First-principles data

Compound	Space group	Case	Theory	Remark	Result
tantalum silicide Ta2Si	I4/mcm, No. 140	-0.8% strain applied along the [100] axis	PET-MAD-S 1.6 (machine-learned potential)	-	strain energy 0.869 meV per atom; uniaxial stress (+ tensile, − compressive) -2.138 GPa
Y3ScO6	R-3	+4.5% uniaxial strain along [0001], other dimensions held	PBEsol	-	strain energy 16.72 meV per atom; uniaxial stress (+ tensile, − compressive) 8.711 GPa
Ca2AuO2Cl	R-3m, No. 166	ε_biax = +2% in the (0001) plane	r2SCAN	-	strain energy 5.948 meV per atom; mean in-plane stress σ∥ (positive = tensile) 2.467 GPa
B5PAs3Sb	R3m, No. 160	(0001) plane strained biaxially by +1%, remaining dimensions unchanged	MACE-MPA-0 (machine-learned potential)	-	strain energy 3.097 meV per atom; mean in-plane stress σ∥ (positive = tensile) 3.428 GPa
W2VSe4Te2	P3m1	-3% biaxial strain in the (0001) plane, other dimensions held	rVV10	doubtful	strain energy 21.46 meV per atom
scheelite-type BaWO4	I41/a	-0.75% biaxial strain in the (001) plane	PET-OMat-S (machine-learned potential)	-	strain energy 0.627 meV per atom; mean in-plane stress σ∥ (positive = tensile) -0.767 GPa
In4GaN5	I-4	+2.4% biaxial strain in the (001) plane	PBEsol	-	strain energy 7.404 meV per atom; mean in-plane stress σ∥ (positive = tensile) 3.333 GPa
Sn7Se5Te2	R-3m, No. 166	shear strain of +3.38% between the [0001] and [1-100] directions	PBEsol	-	strain energy 4.812 meV per atom; τ_shear 1.634 GPa